Simulation summary

We ran HSE06 on tetragonal LiCdPS4 [I-4] and found that its ρ_calc is 2.783 g/cc, its average nearest-neighbor distance ⟨dNN⟩ is 2.169 angstrom, its a-axis length is 6.000 angstrom, its c-axis length is 9.233 angstrom and its average distance from the Li site to its 4 nearest neighbors is 2.442 angstrom.

We ran r²SCAN on rhombohedral CdS [R3m] (at a pressure of 4.5 GPa) and found that its computed minimum vertical band gap is 1.751 eV. Experimentally, CdS (greenockite, P63mc) at ambient pressure has a band gap of 2.4 eV.

We ran r²SCAN on orthorhombic Ga2O3 [Pbca] and found that its ρ_calc is 6.540 g/cc, its average nearest-neighbor distance ⟨dNN⟩ is 1.924 angstrom, its a-axis length is 4.993 angstrom, its b-axis lattice constant is 5.225 angstrom, its c-axis length is 14.60 angstrom and its average distance from the Ga site to its 6 nearest neighbors is 2.003 angstrom. Experiment gives Ga2O3 (α, corundum, R-3c) a density of 6.4666 g/cm³.

When tetragonal MoRh2 [I4/mmm] is calculated with AM05, the heat of formation is -0.2 eV atom⁻¹.

We ran rev-vdW-DF2 on trigonal Ge3Cl2Br4 [P-3m1] (under biaxial strain of +3.6% in the (0001) plane, other dimensions fixed) and found that its computed band gap Eg is 2.1 eV.

When hexagonal RbTlSc2Se4 [P-6m2] is calculated with SevenNet-0 (machine-learned potential), the bulk modulus B0 is 39 GPa.

We ran GGA-PBEsol on monoclinic CdMnSe2 [Cm] ((001) biaxial strain, ε = +0.8%) (remark: doubtful) and found that its hole effective mass mh* harmonically averaged over directions is 0.409 m_e.

When trigonal Mo2Re2S3Te5 [P3m1] is calculated with r2SCAN+rVV10, the density of states N(E) averaged over approximately EF ± 0.4 eV is 0.340 states/eV per atom, the spin polarization P close to the Fermi level is 26.84 % and the maximum atom-resolved spin moment is 0.783 μB.

We ran HSE06 on ZrMo2O8 [P-3m1] (at 6 GPa) and found that its computed minimum vertical band gap is 4.410 eV.

We ran TM on CaAuCdGe2 [I-4m2] (on the lattice of BaAuCdGe2) and found that its density of states N(E) averaged over approximately EF ± 0.2 eV is 0.251 states/eV per atom.

We ran MACE-MPA-0 (machine-learned potential) on rhombohedral In6AlSb3As4 [R3m] and found that its GH is 20.04 GPa, its VRH-averaged elastic modulus E is 53.25 GPa, its single-crystal elastic constant C11 is 77.49 GPa, its single-crystal elastic constant C12 is 37.53 GPa, its single-crystal elastic constant C13 is 41.56 GPa and its single-crystal elastic constant C33 is 70.13 GPa.

We ran r²SCAN on rhombohedral LaSn2NbO6 [R-3] and found that its computed band gap Eg is 2.4 eV.